First-principles data

r2SCAN meta-GGA predicts that FeNiB in Fmmm, no. 69 has an atomic volume of 8.9 Å^3/atom.

r2SCAN meta-GGA predicts that Y3Ga3V2O12 in Ia-3d has a bulk modulus of 173 GPa.

r2SCAN meta-GGA predicts that the (131) surface of ScAlHf3MoN6 in C2 has a specific surface energy of 1.57 J/m^2.

r2SCAN meta-GGA predicts that the (0001) surface of Sc2Te3 in R-3m has an E_vac − E_VBM of 5.68 eV.

r2SCAN meta-GGA predicts that TlSi17Sb in P3m1, no. 156 has a mass density of 3.20 g/cm^3, an energy relative to competing phases of 50 meV per atom and an E_coh per atom of 4.37 eV per atom.

the study of a defect in HSE06 (with r2SCAN's lattice and size correction) gives an antimony atom occupying a titanium lattice site (Sb_Ti) in Ca2HfTiO6 in R-3, no. 148 a defect acceptor charge transition level (CTL) relative to E_V from the HSE06 hybrid functional of 4.08 eV, a min(E_T − E_V, E_C − E_T) for the deepest defect level in HSE06 of 1.29 eV and a Sb donor level below the conduction band minimum (HSE06) of 1.29 eV.

r2SCAN+rVV10 gives HgZnSe2 in I-42d, no. 122 a modulus of elasticity in shear of 20 GPa and an elastic modulus (E) of 54 GPa.

r2SCAN meta-GGA predicts that TaIr4Ge in Cm, no. 8 has a total magnetic moment per atom of 0.00 μB per atom.

r2SCAN+rVV10 gives BiTeS in C2/m, no. 12 an atomic volume of 30.4 Å^3/atom.

r2SCAN meta-GGA predicts that KCuAu4 in Cmmm has a modulus of elasticity in shear of 31 GPa and an elastic modulus (E) of 83 GPa.

HSE06 hybrid DFT gives wadsleyite (Mg2SiO4) in Imma, no. 74 a calculated band gap E_g of 6.65 eV. In experiments on Mg2SiO4 (forsterite, Pnma), the band gap is 8.7 eV (300 K, normal-incidence specular reflectance).

r2SCAN meta-GGA gives the (20-21) surface of AgF in P63/mmc (remark: may be polar) a specific surface energy of 0.54 J/m^2.